First-principles data

Within r²SCAN, Er-123 (Ba2ErCu3O7) is found to have an elastic constant (C11) of 245 GPa, an elastic constant (C12) of 130 GPa, an elastic constant (C13) of 68.8 GPa, an elastic constant (C22) of 276 GPa, an elastic constant (C23) of 65.6 GPa and an elastic constant (C33) of 159 GPa.

Within r2SCAN+U+rVV10, CsCd2MnI8 [P-1] is found to have a volume of 40.8 Å³ per atom.

Within r²SCAN, HfRh2P2 [P-3m1] is found to have an electrons per atom (filled shells, Hf 5d) of 3.2, a band centre from the Fermi level (filled shells, Hf 5d) of -3.36 eV, an electrons per atom (filled shells, Rh 4d) of 8.2, a band centre from the Fermi level (filled shells, Rh 4d) of -3.48 eV, an electrons per atom (filled shells, P 3p) of 3.5 and a band centre from the Fermi level (filled shells, P 3p) of -5.19 eV.

Within r2SCAN+rVV10, Hf4SnTe5 [C2/m] is found to have an electrons per atom (filled shells, Te 5s) of 1.7, a band centre from the Fermi level (filled shells, Te 5s) of -11.88 eV, an electrons per atom (filled shells, Te 5p) of 4.4 and a band centre from the Fermi level (filled shells, Te 5p) of -3.47 eV.

HgOsCl5 [P-1] was studied in r2SCAN+rVV10, where its nearest neighbours (Hg–Cl) equals 2.31 Å and its nearest neighbours (Os–Cl) equals 2.35 Å.

Within r2SCAN+rVV10 shifted to the HSE06 gap, C2H5BrN6PbS [P21/c] is found to have a refractive index at 589 nm (at 5° from c) of 2.00, a refractive index at 589 nm (nearly perpendicular to the bc plane) of 2.08 and a refractive index at 589 nm (along b) of 2.09.

Ca2Fe22O33 [P1] was studied in r2SCAN+U, where its magnetisation equals 0.52 T.

TiAgIn2 [P4/mmm] was studied in r²SCAN, where its mean interband ε2 from 800 to 2500 nm equals 30.

Within r²SCAN, SrFeGe2 [P21/m] is found to have a nearest neighbours (Fe–Ge) of 2.45 Å and a nearest neighbours (Sr–Ge) of 3.22 Å.

MgPd7As2 [I4/mmm] was studied in r²SCAN, where its quadrupole coupling size (As) equals 13.6 MHz and its highest NQR line (As) equals 6.81 MHz.

cubic double perovskite Sr2MnWO6 was studied in r2SCAN with spin–orbit coupling, where its orbital moments (spins along [1 1 −1], Mn) equals 0.017 μB and its orbital moments (spins along [1 −1 0], Mn) equals 0.017 μB.

In3AsSe2S [Pmn21] was studied in r2SCAN+rVV10, where its hole mass (along a) equals 0.40 m_e and its hole mass (along c) equals 2.7 m_e.

Zr2TiN3 [Immm] was studied in r²SCAN, where its interband ε2 (3 eV) equals 2.0 and its interband ε2 (5 eV) equals 5.7.

Ca3MnCl8 [R-3m] was studied in r2SCAN+U+rVV10 shifted to the HSE06 gap, where its refractive index at long wavelengths equals 1.70, its electronic permittivity equals 2.90, its refractive index at 589 nm equals 1.73, its birefringence at long wavelengths equals 0.040, its birefringence at 589 nm equals 0.042 and its Abbe number equals 45.

Sc2Zr2CBi2 [I4/mmm] was studied in r²SCAN, where its states at Fermi level with spin-orbit coupling equals 0.66 per eV per atom.

BaPd2Zn2 [I4/mmm] was studied in r²SCAN, where its reflectance (450 nm) equals 44 %, its reflectance (550 nm) equals 59 %, its reflectance (633 nm) equals 61 % and its reflectance (650 nm) equals 61 %.